{"compound": "orthorhombic ZnFeCrO4 (zinc iron chromium oxide)", "space_group": "No. 74", "method": "r2SCAN+U", "phonon contribution to the Helmholtz free energy (T = 50 K) [meV per atom]": 70, "phonon contribution to the Helmholtz free energy (T = 100 K) [meV per atom]": 69, "phonon contribution to the Helmholtz free energy (T = 200 K) [meV per atom]": 62, "phonon contribution to the Helmholtz free energy (T = 298 K) [meV per atom]": 48, "phonon contribution to the Helmholtz free energy (T = 600 K) [meV per atom]": -30, "phonon contribution to the Helmholtz free energy (T = 1000 K) [meV per atom]": -188}
{"compound": "triclinic AsBiNiO5", "space_group": "No. 2", "method": "r2SCAN+U", "phonon contribution to the Helmholtz free energy (T = 50 K) [meV per atom]": 67, "phonon contribution to the Helmholtz free energy (T = 100 K) [meV per atom]": 65, "phonon contribution to the Helmholtz free energy (T = 200 K) [meV per atom]": 55, "phonon contribution to the Helmholtz free energy (T = 298 K) [meV per atom]": 37, "phonon contribution to the Helmholtz free energy (T = 600 K) [meV per atom]": -54, "phonon contribution to the Helmholtz free energy (T = 1000 K) [meV per atom]": -229}